Computed values

| Formula | Symmetry | Case | Method | Electron work function [eV] |
|---|---|---|---|---|
| Ta2NbWMo2 | Cmm2 | (010) surface, 6.9 Å film | r²SCAN+D3(BJ) | 4.8 |